{"compound": "Mg2HgZn2Se5", "space_group": "R3m", "method": "GGA-PBEsol", "remark": "doubtful", "mean high-frequency relative permittivity": 7.254, "mean phonon thermal conductivity κph at a temperature of 300 K [W m⁻¹ K⁻¹]": 2.340, "lattice thermal conductivity κ⊥ (normal to c) at 300 K [W m⁻¹ K⁻¹]": 3.230, "lattice thermal conductivity in the c direction at 300 K [W m⁻¹ K⁻¹]": 0.561, "directionally averaged lattice thermal conductivity at 300 K without isotope scattering [W m⁻¹ K⁻¹]": 2.414, "orientationally averaged refractive index in the long-wavelength limit": 2.693}
{"compound": "ZnCd₂SeTe₂", "space_group": "Cm, No. 8", "method": "GGA-PBEsol", "remark": "doubtful", "mean high-frequency relative permittivity": 8.808, "mean phonon thermal conductivity κph at a temperature of 300 K [W m⁻¹ K⁻¹]": 4.964, "directionally averaged lattice thermal conductivity at 300 K without isotope scattering [W m⁻¹ K⁻¹]": 5.040, "orientationally averaged refractive index in the long-wavelength limit": 2.968}